Simulation summary

HfGeTi2O8 in No. 143 by PBEsol0 (remark: doubtful: it includes the strain energy of another functional's geometry) -> excess enthalpy over a mechanical mixture of P321 GeTiO4 and P321 HfTiO4 -24.16 meV/atom